Simulation summary

We ran rVV10 on HfMoS3Te (space group P3m1) (at p = 2 GPa) and found that its lowest Γ-point phonon frequency excluding acoustic modes (imaginary reported as negative) is 25.81 cm^-1.
We ran HSE06 on TiMoC (space group P31m) and found that its calculated bandgap is 0.0 eV.